Calculated properties

crystal	space group	functional	ρ_calc [g/cm^3]	energy above the convex hull of competing phases [meV per atom]	cohesion energy [eV atom⁻¹]
AgBiO2	P21/m	DFT-r2SCAN	8.09	13	3.56